Simulation summary

| Formula | Case | Theory | Remark | Result |
|---|---|---|---|---|
| dmap adsorbed on Ni-terminated δ-Ni2Si(100) (axes b < a < c) | dmap: 1-dimethylamino-2-propoxide | rev-vdW-DF2 | - | shortest bond from adsorbate O to surface Si 1.78 Å; shortest bond from adsorbate O to surface Ni 2.03 Å; shortest bond from adsorbate N to surface Ni 2.06 Å; longest C-C bond length within the adsorbate 1.54 Å; C-O bond length within the adsorbate 1.46 Å; longest C-N bond length within the adsorbate 1.50 Å |
| SiCl₂OC(CH₃)(CHC(CH₃)(O)) on CoSi₂(111), Si termination | - | rev-vdW-DF2 | - | shortest bond from adsorbate O to surface Si 1.73 Å; shortest bond from adsorbate C to surface Co 2.28 Å; shortest bond from adsorbate C to surface Si 1.94 Å; shortest bond from adsorbate Si to surface Co 2.23 Å; shortest bond from adsorbate Si to surface Si 2.83 Å; shortest bond from adsorbate Cl to surface Si 2.54 Å |
| Ni/Si-terminated NiSi(111) with adsorbed CO₂ | - | rev-vdW-DF2 | - | shortest bond from adsorbate O to surface Si 1.70 Å; shortest bond from adsorbate C to surface Si 1.99 Å; longest O-C bond length within the adsorbate 1.39 Å |
| SiIOCH3 adsorbed on Si-terminated TaSi2(10-12) | - | rev-vdW-DF2 | a pose with a barely broken bond is lower; some starts fell apart, so it may be short-lived | shortest bond from adsorbate O to surface Si 1.83 Å; shortest bond from adsorbate Si to surface Ta 2.52 Å; shortest bond from adsorbate Si to surface Si 2.73 Å; C-H bond length within the adsorbate 1.10 Å; C-O bond length within the adsorbate 1.46 Å; O-Si bond length within the adsorbate 1.90 Å |
| atomic O adsorbed on amorphous Si2N2O with 1.7 NH2, 3.4 OH and 3.4 NH per nm² | coverage of 0.85 nm⁻² | r2SCAN+rVV10 | one small patch, and a learned potential made the glass; the surface is metastable, as it has a lower form; a bond of the surface opens | shortest bond from adsorbate O to surface Si 1.67 Å; shortest bond from adsorbate O to surface N 1.50 Å |
| OH on 4H-SiC(0001) terminated by one H atom per surface Si atom | molecularly adsorbed at 1.02 per nm² | r2SCAN+rVV10 | a self-trapped state could be lower; the gap nearly closes, so it's sensitive to the cell and method; at best metastable, as a reacted form is lower in r2SCAN+rVV10 | shortest bond from adsorbate O to surface Si 1.88 Å; largest change in O-H bond length on adsorption -0.009 Å |
| CH₃O adsorbed on the Si-terminated C54 TiSi₂(111) surface | - | rev-vdW-DF2 | - | shortest bond from adsorbate O to surface Si 1.72 Å; shortest bond from adsorbate O to surface Ti 2.22 Å; C-H bond length within the adsorbate 1.10 Å; C-O bond length within the adsorbate 1.45 Å |
| SiI₃OC(CH₃)(CHC(CH₃)(O)) adsorbate on the Si-terminated IrSi(011) slab (bulk lattice constants b < a < c) | - | rev-vdW-DF2 | a lower, chelated state may have been missed | shortest bond from adsorbate O to surface Si 1.70 Å; shortest bond from adsorbate C to surface Si 1.97 Å; shortest bond from adsorbate I to surface Si 2.91 Å; shortest bond from adsorbate I to surface Ir 2.85 Å; longest C-C bond length within the adsorbate 1.52 Å; longest C-O bond length within the adsorbate 1.46 Å |